DFT results

K2AgAuTe2 [P-6m2] was studied in r2SCAN+D3(BJ)-ATM, where its formation enthalpy equals -0.76 eV/atom.